| crystal | space group | theory | result |
|---|---|---|---|
| HfN6Nb2Ti3 | P312, #149 | DFT (PBEsol) | elastic stiffness coefficient c33 624.2 GPa; elastic stiffness coefficient c44 169.9 GPa; polycrystalline Poisson's ratio ν (Hill average) 0.245; longitudinal sound velocity vl (polycrystalline) 8.148 km/s; transverse elastic wave velocity in the polycrystal 4.735 km/s; ΘD (elastic) 717.0 K |
| MgPdRhZn | F-43m, #216 | PET-MAD-S 1.6 (machine-learned potential) | formation energy from the elements -0.59 eV/atom |